DFT results

LAK + Boltzmann transport with a constant mean free path predicts that B2 LuZn [Pm-3m] (r2SCAN structure) (remark: the same calculation in r2SCAN missed its lab check; the mean Hall coefficient's sign depends on the scattering that is assumed) has an initial slope dρ_H/dB of the ordinary Hall resistivity at 295 K (negative if electron-like) of 1.24 ×10⁻¹⁰ m³/C.
scalar-relativistic LDA gives an isolated neutral C–Sr atom pair (lowest electronic state found, head-on collision, by centre-of-mass energy) (remark: not checked against measurements) a r_min(E = 1000 eV) of 0.3922 Å and a r_min(E = 3000 eV) of 0.245 Å.
HSE06 on r2SCAN+rVV10 geometries predicts that tetragonal P42/nmc HfO2 with Si substituting 6.25% of the cations (clamped to the polar phase's (001) plane at -3% biaxial strain, in its own lowest orientation, one quasi-random Hf30Si2O64 cell) (remark: not checked against measurements; the tetragonal cell is distorted, and is tetragonal only on average) has a highest occupied level relative to that of the polar Pca2_1 film, aligned at the anions of -0.12 eV and a conduction-band-minimum shift from the polar Pca21 film's value, anion-aligned of 0.07 eV.
GGA-PBEsol gives Cu_2 on clean InP(110) (unreacted with the surface) (remark: the same calculation in r2SCAN+rVV10 missed its lab check; rests on an intact structure that is metastable against reacting with the surface) an energy of the heaped or upright form less the flat-lying form of 0.84 eV.
RPBE ΔSCF on r2SCAN+rVV10 geometries predicts that a C atom (in C2H5S; bonded to 3 H and C) of the adsorbed product of the step EtSH → SEt* + H* (EtSH dissociates at a bond to H) on clean Ru(0001) (coverage 0.99 per nm²) (remark: not checked against measurements; the product may have lower forms) has a core-level C 1s binding-energy shift (relative to C bonded to 3 H and C in gaseous EtSH, after adding the adsorbate-free surface's work function) of -0.97 eV.
HSE06+rVV10 on r2SCAN+rVV10 geometries predicts that one Mo adatom on free-standing graphene with an isolated C vacancy at a biaxial tensile strain of 4% (remark: not checked against measurements; leaving the opening costs more) has a permeation barrier across the sheet, referenced to the landing site of 2.57 eV.
optB88-vdW//r2SCAN+rVV10 predicts that the reaction O-H* + Hf(MeCp)2Me2 → O-Hf(MeCp)2Me* + CH4 (Hf(MeCp)2Me2 = dimethylbis(methylcyclopentadienyl)hafnium) at a full inhibitor layer of butanethiol (bound by BuSH + OH* → C4H9S* + H2O; 3.3 per nm²) on amorphous HfO2 with 6.7 OH per 100 Å² of surface (1.19 nm² cell) (remark: not checked against measurements; a surface atom is drawn up, over an unknown barrier; an unconfirmed saddle; one patch of a glass that a learned potential made) has an apparent barrier (transition state vs. separated reactants) of 1.07 eV, an activation energy Ea referenced to the adsorbed state of 2.15 eV and a shift of the transition-state energy by the inhibitor, inhibited less uninhibited surface, each at its best site of 1.65 eV.
transition-state theory on ωB97M-V//r2SCAN+rVV10 gives bis(cyclopentadienyl)dihydridomolybdenum adsorbed on a full inhibitor layer of (dimethylamino)trimethylsilane (bound by SiMe3(NMe2) + H* → SiC3H9* + C2H7N; 2.7 per nm²), less one molecule per cell, on amorphous Al2O3 with 7.2 OH per 100 Å² of surface (1.11 nm² cell) (remark: not checked against measurements; one patch of a glass that a learned potential made; the slab has a lower form; with estimated vibrations) an Ea(molecular desorption, 250 °C) in the Arrhenius rate law of 0.89 eV, a log10[k_des,mol (s⁻¹)] at 150 °C of 6.5, a log10[k_des,mol (s⁻¹)] at 250 °C of 8.5 and a log10[k_des,mol (s⁻¹)] at 350 °C of 9.9.
r2SCAN+rVV10//rev-vdW-DF2 gives the reaction CoCl2* + SiI3* → CoCl* + SiClI3* on the Si-terminated CoSi2(111) surface (remark: the same calculation in rev-vdW-DF2 missed its lab check; further bonds break past the saddle; the top lies below the separated reactants or products) an activation energy Ea (reference: reactants adsorbed separately) of 1.05 eV.
rev-vdW-DF2 gives SiHF2/Ir(211) a minimum adsorbate–surface Si–Ir distance of 2.35 Å, an adsorbate F–Si bond length of 1.61 Å and an adsorbate Si–H bond length of 1.49 Å.
a collision-limit estimate on PBE0-D3(BJ) predicts that the gas-phase reaction BCl3(NH2Me) → BCl3 + MeNH2 (remark: not checked against measurements) has an upper-bound log10 k(p→∞) at 200 °C, with k in s⁻¹ of 4.2, an upper-bound log10 k(p→∞) at 300 °C, with k in s⁻¹ of 6.7 and an upper-bound log10 k(p→∞) at 400 °C, with k in s⁻¹ of 8.4.
a collision-limit estimate on ωB97M-V//PBE0-D3(BJ) gives the gas-phase reaction GaMe2(OMe) → GaMe2 + OMe (remark: not checked against measurements) an upper-bound log10 k(p→∞) at 200 °C, with k in s⁻¹ of -24.6, an upper-bound log10 k(p→∞) at 300 °C, with k in s⁻¹ of -17.1 and an upper-bound log10 k(p→∞) at 400 °C, with k in s⁻¹ of -11.8.
r²SCAN gives a Zn atom (neighbours O at 1.91, 1.92 and 2.01 Å; H at 1.77 Å; nearest metal Zn at 3.13 Å; 1.77 Å from the defect) at an O vacancy holding two H (charge +1; as two H on metals; the missing O was bonded to 1 Ga and 2 Zn; nearest metals Zn at 1.8 Å, Ga at 2.2 Å, Zn at 2.5 Å, Zn at 3.3 Å and Ga at 3.7 Å) in InGaZnO4 in a low-density amorphous state at 5.53 g/cm³ (remark: a learned potential made the glass; the structure isn't a minimum in HSE06; the isotropic part lacks core polarization; this form is never the stable one in HSE06) an isotropic ⁶⁷Zn hyperfine coupling constant of -33.0 MHz, a principal value of A(⁶⁷Zn) with the smallest magnitude of -21.2 MHz, a ⁶⁷Zn hyperfine tensor eigenvalue of second-largest magnitude of -32.6 MHz and a ⁶⁷Zn HFC tensor principal value of greatest magnitude of -45.2 MHz.
HSE06 on r2SCAN geometries gives the (111) CTB in cadmium telluride [F-43m] (a rotation twin, with 10×10²⁰ free holes per cm³) (remark: not checked against measurements; the cell has little or no gap) a planar fault energy of 5.3 mJ/m².
ωB97X-D3(BJ) gives gaseous Zn(OMe)2⁺ (doublet, cation of: dimethoxozinc) a Hirshfeld charge q(Zn) of 0.81 e, a lowest Hirshfeld charge on a single methoxo ligand of -0.18 e, a max q_Hirshfeld(OMe ligand) of 0.36 e, a Hirshfeld spin density on Zn of 0.02, a minimum Hirshfeld α − β electron population of a single OMe ligand of 0.03 and a highest Hirshfeld spin density on a single methoxy group of 0.95.
rev-vdW-DF2 gives the dissociation of adsorbed SiHOH into adsorbed OH and SiH on the Si-terminated Mo5Si3(110) surface a length of the breaking O-Si bond in the transition state of 2.21 Å, a magnitude of the imaginary vibrational wavenumber at the saddle point, slab kept rigid of 211 cm⁻¹, a q_ads(TS), net Bader charge of -0.59 e and a ΔE_ZPE‡ for the forward reaction of -0.03 eV.
r²SCAN predicts that a Zn atom (bonded to 4 O; 3.46 Å from the defect) at an O vacancy holding one H (charge -1; as H on metal; the missing O was bonded to 2 Ga and 1 Zn; nearest metals Ga at 1.6 Å, Ga at 1.7 Å, Zn at 2.1 Å, Zn at 2.6 Å and Zn at 3.5 Å) in amorphous gallium zinc oxide with an atomic Ga:Zn ratio of 1:2 (remark: such values missed their lab check; a learned potential made the glass; metals trap two of the electrons, and in HSE06 such forms are almost never as stable as charge +1) has a ⁶⁷Zn quadrupolar coupling constant C_Q of -23.8 MHz and an electric field gradient asymmetry parameter of 0.42.
r2SCAN+rVV10 gives a top Fe atom (originally bonded to 5 O) carrying 3 acac (the surface has 3 H on its O atoms) on pristine α-Fe2O3(01-12) (1.35 nm² cell) (remark: a state may be metastable; crowded by its periodic images) a Bader charge of the Fe atom of 1.90 e, a total Bader charge of the ligands of -2.06 e, an outward displacement Δz of the iron atom of 1.30 Å, a smallest bond length linking the iron atom to the surface of 1.98 Å and a no. of Fe-surface bonds left of 3.
PBEsol + Landauer transport predicts that the bcc Mo(110) / 7.2 C atoms per nm² / hcp Ru(0001) junction (listed from the bottom up, matched at 14:15 surface cells, strained by up to 1.4%, each crystal's close-packed rows turned from the last one's by 11°) (remark: the same calculation in r2SCAN missed its lab check on sharp joins of pure metals; an idealized interface; a lower structure may exist) has an area-normalized resistance of 1.15 fΩ m², a R̄ (incident from bottom Mo) of 55.9 %, an average electron reflection coefficient, incident from the top Ru of 67.5 % and an area-normalised Landauer conductance, G/A of 0.5378 ×10¹⁵ S/m².
PBE0-D3(BJ)/SMD//B3LYP-D4 gives HF2⁻-induced Si–Si bond breaking in water at a SiF-Si vertex of the H-passivated Si10 cage mimicking Si(111) (3 further explicit waters, etchant at 1 mol/L, associative path) (remark: this method missed its lab check; no saddle was found, so a constrained structure stands in for it) a ΔG(TS2, Si–Si cleavage) vs. separated reactants at 25 °C of 86.2 kJ mol⁻¹.
r2SCAN+rVV10 predicts that the etch step (*Si)SnF3 + HF(g) → *SiH + SnF4(g) (HF breaking the last Sn-Si back bond; once the site has reacted with 2 F2; Sn in place of the reacting Si atom) on F-Si(100) surface (2×1, 1 F on each dimer atom) (1.18 nm² cell) (remark: this method missed its lab check on barriers; may include the relief of strain in an etched pit) has an E(TS) − E(adsorbed products) of 1.19 eV.
r2SCAN-D4//ωB97X-D3(BJ) predicts that the gas-phase dissociative electron attachment e⁻ + Ru(chd)(CO) → Ru(chd)⁻ + CO (chd: 1,3-cyclohexadiene) (remark: not checked against measurements) has a thermochemical reaction threshold ΔE(0 K) of 2.18 eV.
r2SCAN+rVV10 gives wurtzite GaN alloyed with Sc at 8.33% of the cation sites ((0001) film at 0% biaxial strain, one quasi-random Ga44Sc4N48 cell, single domain) (remark: not checked against measurements) an e33 of 0.99 C/m², an e31 of -0.47 C/m², an e15 of -0.30 C/m² and an e31,eff of a substrate-clamped thin film of -0.78 C/m².
r2SCAN+rVV10//rev-vdW-DF2 predicts that Al(CH3)3 on the Al-terminated CuAl2(001) slab (θ phase, initial Cl adatom density 5.5 per nm²) (1.46 nm² cell) (remark: the same calculation in rev-vdW-DF2 missed its lab check on clean surfaces; the surface itself rearranges; the layer rearranges into a higher form than its reference, and a lower one may exist; it binds differently on the clean surface) has a shift in adsorption energy vs. the clean surface (positive if weaker) of 0.15 eV.
r2SCAN on r2SCAN+rVV10 geometries predicts that an O atom (bonded to C, and to 3 Mo of the surface) of intact adsorbed acetic acid on clean Mo(110) (coverage 0.89 per nm²) has an atoms-in-molecules (AIM) charge on O in the ground state of -1.17 e, a final-state partial charge on O from Bader analysis, including the charge of the core hole of -0.77 e and a screening electrons gained by the adsorbate with the core hole (Bader count, which overstates charge transfer) of 0.60.
r²SCAN gives wurtzite AlN with Ca on 8.33% of the cation sites and Ge on 8.33% of the cation sites (stress-free, one quasi-random Al40Ca4Ge4N48 cell) (remark: the same calculation in r2SCAN+rVV10 missed its lab check) a basal-plane high-frequency permittivity ε∞,11, 3 ∥ c of 4.44 and a high-frequency dielectric constant parallel to the c axis of 4.61.
rev-vdW-DF2//r2SCAN+rVV10 gives the reaction MoCl5 → MoCl4* + Cl* at a full inhibitor layer of acetylacetone (enol) (bound by Hacac + OH* → C5H7O2* + H2O; 2.8 per nm²) on wurtzite CoO(0001) with 5.7 bridging OH per nm² (a model of native cobalt oxide) (1.40 nm² cell) (remark: not checked against measurements; a higher saddle may lie on the way; from a constrained structure, not a true saddle; its electronic state is in doubt; this method nearly closes the oxide's gap) an apparent barrier (transition state vs. separated reactants) of -2.02 eV, an activation energy Ea referenced to the adsorbed state of 1.02 eV and a shift of the transition-state energy by the inhibitor, inhibited less uninhibited surface, each at its best site of 1.71 eV.
HSE06-D3(BJ)//r2SCAN+rVV10 gives the reaction [C2H3O2]* + Zr(NMe2)4 → NMe2* + [C2H3O2]Zr(NMe2)3* (Zr(NMe2)4 = tetrakis(dimethylamido)zirconium) at a full inhibitor layer of acetic acid (bound by AcOH + OH* → C2H3O2* + H2O; 4.5 per nm²), less one molecule per cell, on hydroxylated m-ZrO2(-111) with 4.5 bridging OH/nm² (1.33 nm² cell) (remark: not checked against measurements; in the adsorbed product the ligand only bridges to the surface) an E(adsorbed products) − E(separated reactants) of -0.69 eV.
HSE06 on r2SCAN geometries predicts that an O atom (bonded to 1 In, 1 Ga and 1 Zn; 2.83 Å from the defect) at interstitial H (charge -1; as a hydroxyl; nearest metals Zn at 2.3 Å, Zn at 2.4 Å, Ga at 2.5 Å, Ga at 2.6 Å and In at 2.6 Å) in amorphous In-Ga-Zn-O (In:Ga:Zn = 3:1:1) (remark: such values missed their lab check; a learned potential made the glass; it may ionize in a larger cell; metals trap two of the electrons, and in HSE06 such forms are almost never as stable as charge +1) has a ¹⁷O C_Q of 4.78 MHz.
HSE06 on r2SCAN geometries gives a Ga atom (bonded to 4 O; 2.56 Å from the defect) at interstitial H (charge -1; as H on metal; nearest metals Ga at 1.6 Å, Ga at 2.3 Å, Ga at 2.6 Å, Ga at 2.7 Å and Ga at 3.1 Å) in amorphous Ga2O3 (a-Ga2O3) (remark: such values missed their lab check; a learned potential made the glass; usually not the lowest form at this charge; includes a lasting rearrangement of the glass) a ⁷¹Ga NMR quadrupolar coupling parameter C_Q of -7.5 MHz.
r2SCAN-D4//ωB97X-D3(BJ) predicts that the gas-phase dissociative ionization e⁻ + MeCN → CN + CH3⁺ + 2 e⁻ (parent molecule: acetonitrile) has a thermochemical reaction threshold ΔE(0 K) of 15.24 eV.
r²SCAN gives the B_Si–F_C center in 4H-silicon carbide [P63mc] (4H polytype, charge +2, on the Si site with 4 C at 1.88 to 1.89 Å and the C site with 4 Si at 1.88 to 1.90 Å, atom: B with 3 C at 1.63 to 1.64 Å, part of the defect) a QTAIM atomic charge of B in the ground state of 1.82 e.